According to DFT (PBEsol), a freestanding sheet of NbSn₂S₆ has a density of states N(E) averaged over approximately E_F ± 0.4 eV of 0.233 states/eV per atom.
According to DFT (PBEsol), La substituting for Sc in Sc4Ir7Ge6 (Im-3m) (1 in 8) has a density of states N(E) averaged over approximately E_F ± 0.4 eV of 0.404 states/eV per atom.
According to DFT (PBEsol), Ti₆CoS₂ (P-62m) has a K_0 of 163 GPa.
At the MS-PBEl level, the (100) surface of Mg₄Ag₃ (I4/mmm) (8.3 Å slab) shows a density of states N(E) averaged over approximately E_F ± 0.2 eV of 0.327 states/eV per atom.